Calculated properties

Task: estimate the r2SCAN result for NbWMo2 (space group Fm-3m).
Answer: mean Bader charge (Nb) 0.75 e, mean Bader charge (W) -0.31 e and mean Bader charge (Mo) -0.22 e

Q: What does r2SCAN+U give for Mn2ZrF8 (space group I-4)?
A: The nearest neighbours (Zr–F) is 2.02 Å and the nearest neighbours (Mn–F) is 2.06 Å.

Task: estimate the r2SCAN result for α-niobium oxyphosphate.
Answer: field gradient Vzz (Nb) 0.87 ×10²¹ V/m², field gradient's asymmetry (Nb) 0.00, quadrupole coupling size (Nb) 6.75 MHz, highest NQR line (Nb) 1.12 MHz, field gradient Vzz (P) 1.28 ×10²¹ V/m² and field gradient's asymmetry (P) 0.00

Task: estimate the r2SCAN result for La2NiPt (space group P21/m).
Answer: unscreened plasma energy of free electrons 4.78 eV, least unscreened plasma energy over polarisations 3.96 eV, lowest plasmon 11.65 eV, plasmonic quality −ε1/ε2 at 633 nm 0.13, sunlight absorbed by an opaque piece 42 % and daylight through a 10 nm film 25 %